{"compound": "fcc Cu", "system": "titanium on a lattice site", "method": "RPBE", "remark": "the same calculation in PBEsol missed its lab check", "one third of the trace of the isotropic elastic dipole tensor, Tr(P)/3 (positive if the defect expands the lattice) [eV]": 3.9}
{"compound": "ZB InP", "system": "magnesium interstitial, at the global minimum of its migration energy profile", "method": "HSE", "remark": "the same calculation in r2SCAN missed its lab check", "isotropic elastic dipole in charge state +2 with the Fermi level at the VBM (positive for lattice expansion) [eV]": 8.2}
{"compound": "L12 Al₃Sc", "system": "magnesium substituting for scandium", "method": "GGA-PBEsol", "remark": "not checked against measurements", "one third of the trace of the isotropic elastic dipole tensor, Tr(P)/3 (positive if the defect expands the lattice) [eV]": 1.4}
{"compound": "diamond-cubic Ge", "space_group": "Fd3̄m", "system": "single vacancy, most favourable atomic arrangement for each defect charge", "method": "HSE", "remark": "the spin is unsure", "isotropic elastic dipole in charge state -1 with the Fermi level at the VBM (positive for lattice expansion) [eV]": -7.2}